Simulation summary

With r²SCAN, we obtain for an O atom (neighbours Ga at 1.74 Å (which has 3 O), Zn at 1.95 Å (4 O), Zn at 2.00 Å (4 O); 3.03 Å from the defect) at an O vacancy (charge +2; the missing O was bonded to 1 In, 1 Ga and 1 Zn; nearest metals Zn at 2.2 Å, Ga at 2.5 Å, In at 2.7 Å, Ga at 3.2 Å and In at 3.4 Å) in a-InGaZnO₄ cooled at a rate of 3 × 10¹² K/s (remark: such values missed their lab check; a learned potential made the glass) a quadrupole coupling C_Q of ¹⁷O of 5.72 MHz and a field-gradient asymmetry η of 0.70.